Computed values

Cd4SiSe6 (space group Cc), indium replacing silicon (In_{Si}), on 1 of 4 sublattice sites; HSE06; computed widest gap near the Fermi level: 0.753 eV; computed gap between filled and empty levels: 0.000 eV; largest spin moment on one atom: 0.335 μB; vs experiment: undoped Cd4SiSe6 (Cc): band gap = 1.74 eV (single crystal, direct, photocurrent quantum yield spectra)
In3Bi3TeSe5 (space group Cm); PBEsol; density: 7.111 g/cm³; mean distance to the nearest neighbour: 2.989 Å; lattice constant a: 7.248 Å; lattice constant b: 12.54 Å; lattice constant c: 8.051 Å; β of the conventional cell: 107.6 °
MnFe3Sn2F12 (space group C2); HISS (remark: doubtful: the cells may differ in a second way, such as a distortion that only some of them made, so their differences needn't come from the stated change); computed band gap: 4.60 eV
(0 1 0) Ba3MgGe2 surface (space group Ibam), film thickness 7.7 Å; r²SCAN; mean distance to the nearest neighbour: 3.074 Å; distance between the film's outermost nuclei: 5.367 Å; shortest distance between two atoms: 2.882 Å